{"compound": "NbVO4", "space_group": "Cmmm", "system": "on the lattice of TaNbO4", "method": "PBEsol+U", "density of states within about 0.2 eV of the Fermi energy [states/eV per atom]": 0.312, "spin polarization around the Fermi energy [%]": 72.13, "maximum local spin moment [μB]": 1.764}